compound, symmetry, case, method, remark, result
CrB-type BV, -, "(100) face, t_film = 9.0 Å", PBEsol, -, WF 4.20 eV
AlHfIr2Sr, I-4m2, "(100) face, t_film = 17.0 Å", HSE06, doubtful, density of electronic states g(E) within roughly 0.2 eV on either side of the Fermi level 0.388 states/eV per atom
BaGeMg4Si2, P4/mmm, "neutral barium monovacancy, 32-atom host supercell", r2SCAN, -, average nearest-neighbor outward relaxation at the defect site -0.049 Å; maximum host-atom displacement 0.118 Å
MnCoNi2, I4/mmm, "(100) surface, 6.9 Å film", N12, -, WF 4.27 eV
ZrTaC, C2/m, -, HSE06, -, density of electronic states g(E) within roughly 0.2 eV on either side of the Fermi level 0.432 states/eV per atom
Mo3Nb2, R-3m, "(0001) face, t_film = 9.2 Å", HSE06, -, calculated energy band gap 0.00 eV
AsGa2In2P3, Fmm2, "neutral arsenic monovacancy, 32-atom cell, chemical potentials of the pure elements", MACE-MPA-0+D3(BJ) (machine-learned potential), -, formation enthalpy 2.11 eV
Au3Cu13, Amm2, "gold-site silver (next to 2 Au and 10 Cu), 1 of 6 replaced", PBEsol, -, density of electronic states g(E) within roughly 0.4 eV on either side of the Fermi level 0.294 states/eV per atom
AgSc6Zr2, P-62m, "(10-10) face, t_film = 7.3 Å", r2SCAN, -, density of electronic states g(E) within roughly 0.2 eV on either side of the Fermi level 1.500 states/eV per atom
chalcopyrite AlCuSe2, I-42d, "selenium-site bromine, 1 of 16 replaced", r2SCAN, -, substitution energy 2.05 eV
1T-S2V, -, -, HSE06+D3(BJ), -, maximum local spin moment 1.262 μ_B
AlFe2Pt3, Cmmm, "(010) face, t_film = 5.8 Å", r2SCAN, -, density of electronic states g(E) within roughly 0.2 eV on either side of the Fermi level 0.574 states/eV per atom; spin polarization ratio near the Fermi energy -61.96 %; maximum local spin moment 3.339 μ_B